Calculated properties

Within PBEsol on r2SCAN geometries, substitutional Se on the Si sublattice at an anti-phase boundary on (110) in SiC (silicon carbide) in F-43m, #216 (after shear displacement parallel to the boundary plane, starting from the ideal structure, defect charge q = 0) (remark: not checked against measurements; the reference site may not be converged; the charge may not stay on the guest) is found to have a segregation energy at the site closest to the fault plane (negative = bound) of -1.848 eV.
Y_Ru at the (0001) I2 stacking fault in Ru (ruthenium) in P63/mmc, #194 was studied in PBEsol on r2SCAN geometries (remark: not checked against measurements; the reference site may not be converged), where its segregation energy at the site closest to the fault plane (negative = bound) equals -0.945 eV.